DFT results

Compound	Space group	Theory	Calculated largest energy gap near the Fermi level [eV]	Calculated energy of the lowest unoccupied state relative to the highest occupied state [eV]
Pt₃SnSeS₇	Cm	HSE06+D3(BJ)	1.035	1.035